Calculated properties

r2SCAN+rVV10 predicts that Si$_2$H$_6$ on the 2×1 Ge(100) surface, each dimer half OH- and half H-terminated, with the OH ends all on one side of the row (coverage 0.78 per nm², intact) (remark: at best metastable, as a reacted form is lower in r2SCAN+rVV10; some Bader basins are ill defined) has a net Bader charge of the adsorbate of 0.00 e.
DD-PBE0 on HSE06 geometries gives the Mn-Cd pair ($\mathrm{Mn_{Ga}}$–$\mathrm{Cd_{Ga}}$) in wurtzite GaN (charge 0, spin 3/2, about Cs symmetry, nucleus: Ga with 4 N at 1.94 to 1.97 Å, 3.17 Å from the atom with the most spin, mean of 2 alike) a C$_Q$(⁶⁹Ga) of 7.66 MHz and a Voronoi spin population of the atom of 0.006 electrons.
HISS + transition-state theory with a kT/h prefactor gives a Si dangling bond (three C back-bonds) near the nitrided SiO$_2$/4H-SiC(0001) and (000-1) interfaces (0.7 Å into the 4H-SiC from interface 1, the Si face, (0001), of 4H-SiC against nitrided SiO2, total charge 0, reaction: Si-H + NH3 → Si-NH2 + H2) (remark: one path at one site in one model; an end point may not be fully relaxed; the path dips below its start; not checked against measurements) an order of magnitude, log10(k/s⁻¹), of the forward rate with zero-point vibrational energy correction at 125 °C of 5.9 and an order of magnitude, log10(k/s⁻¹), of the forward rate with zero-point vibrational energy correction at 400 °C of 9.0.
HSE06 on r2SCAN geometries predicts that a Ga atom (bonded to 4 O; to 6 O without the defect; 3.90 Å from the defect) at interstitial H (charge -1; as a hydroxyl; nearest metals Ga at 2.4 Å, Ga at 2.6 Å, Ga at 2.6 Å, Ga at 2.7 Å and Ga at 2.8 Å) in amorphous Ga$_2$O$_3$ (remark: such values missed their lab check; a learned potential made the glass; metals trap two of the electrons; includes a lasting rearrangement of the glass) has a gallium-71 quadrupolar coupling C_Q of 28.8 MHz.
LAK on r2SCAN geometries gives a hydroxyl's O at interstitial H (charge -1; with two electrons trapped on metals) in a-InGaZnO$_4$ model prepared by cooling at 270 K/ps (remark: such values missed their lab check; a learned potential made the glass; some sites may ionize in a larger cell; some sites aren't minima in HSE06; most sites include a lasting rearrangement of the glass; most sites are probably less stable than at charge +1) a mean absolute nuclear quadrupole coupling constant C_Q of oxygen-17 across 34 sites of 5.74 MHz, a minimum magnitude of the ¹⁷O quadrupolar coupling constant C_Q over 34 sites of 3.51 MHz, a maximum absolute nuclear quadrupole coupling constant C_Q of oxygen-17 among 34 sites of 7.45 MHz and a 1σ spread in the magnitude of C_Q(¹⁷O) across 34 sites of 1.11 MHz.
r2SCAN+rVV10 predicts that 1H-MoS$_2$ monolayer (free-standing) with two nearest-possible S vacancies on opposite faces, plus one Se atom (where it lands) has a distance d from the membrane midplane of 1.80 angstrom, a net atomic charge of Se from Bader analysis of -0.46 e, a PAW-sphere magnetic moment of Se of 0.00 μ_B, a d$_{min}$(guest Se–sheet Mo) of 2.50 angstrom, a maximum atomic displacement Δr$_{max}$ within the membrane of 0.18 angstrom and a net spin moment of 0.00 μ_B.
DD-r2SCAN predicts that Be on C's site next to Ge on C's site in C in Fd-3m (in its lowest form at each charge) has a lowest diagonal component of the elastic dipole tensor in its principal axes, for charge state -1 and a Fermi level at the valence band edge (positive if it swells the crystal) of 24.7 eV, a P$_2$ (principal elastic dipole components ordered P$_1$ ≤ P$_2$ ≤ P$_3$, positive = expansive), q = -1, E$_F$ = E$_{VBM}$ of 45.7 eV and a largest eigenvalue of the defect force-dipole tensor at charge -1, with the Fermi level at the valence band edge (positive when the defect expands the lattice) of 45.7 eV.
optB86b-vdW on r2SCAN geometries gives K diffusion by exchange with a vacancy in AlCTa$_2$ in P6$_3$/mmc, no. 194 (on Al's site, paired with a vacancy of Al) (remark: the same calculation in r2SCAN missed its lab check) a diffusion activation energy at constant vacancy concentration of 0.52 eV.
DFT-HSE06 predicts that a Gd dopant on a Mg site in MgO$_2$Zn in Pmc2$_1$, no. 26 (an ordered alloy, with the pure elements as reservoirs) (remark: the guest's 4f shell is frozen; not checked against measurements) has a defect formation energy at mid-gap of -1.97 eV, a most stable charge state with the Fermi level at midgap of 1 e and a formation energy E$_f$ of the defect with charge +1 for a Fermi level at the top of the valence band of -3.90 eV.
optB88-vdW//rev-vdW-DF2 gives the reaction Rh(CH2CHCHCH2)(Cp)* → Rh(CH2CHCHCH)(Cp)* + H* on Rh(111) precovered with 7.6 CO per nm² (1.57 nm² cell) (remark: the same calculation in rev-vdW-DF2 missed its lab check on clean surfaces' barriers; an adsorbate's ring lies on the surface, and has nearly left its metal; only an estimate, as no saddle converged) a transition-state energy relative to the adsorbed reactant of 0.93 eV.
DD-r2SCAN gives a tellurium–cadmium divacancy ($\mathrm{V_{Te}}$–$\mathrm{V_{Cd}}$) in cubic CdTe (in its lowest form at each charge) (remark: not checked against measurements) a minimum principal component of the elastic dipole tensor for q = 0 (positive = expansive) of -1.9 eV, a median of the three elastic dipole tensor eigenvalues for the defect with charge 0 (positive when the crystal tends to expand) of -0.4 eV and a largest principal value of the elastic dipole tensor in charge state 0 (positive for lattice expansion) of -0.4 eV.
DFT-HSE06 predicts that Pd on Al's site in wurtzite AlN in P63mc (charge +2, spin 1/2, about Cs symmetry, nucleus: Pd with 4 N at 1.96 to 2.00 Å, part of the defect and with the most spin) (remark: transition-metal guests' couplings missed their lab check; the orbital term is left out, and may be large) has a b(¹⁰⁵Pd) [A∥ = a + 2b] of 28.7 MHz.